When [In(NH₃)₂(H₂O)₄]³⁺ in aqueous solution (singlet with an octahedral ligand arrangement) is calculated with B3LYP-D4/C-PCM with no outer waters, the highest normal-mode frequency (harmonic) is 3798 cm-1.